First-principles data

formula  space group  system  functional  DOS near EF (about ±0.4 eV) [states/eV per atom]
Nb2MoRu  P4/mmm, tetragonal  neutral vacancy on the Nb sublattice, 32 atoms/cell  PBEsol  0.616
Ti4Mo2Ge5  C2/c, monoclinic  substitutional Pb on the Ge site (next to 2 Ge, 4 Mo and 5 Ti), 1 of 20 replaced  PBEsol  0.633
cubic perovskite BaMoO3  Pm-3m  Cs substituting for Ba, 1 in 8  r²SCAN  0.374
Sc3AsS2  P-3m1  -  LDA  0.457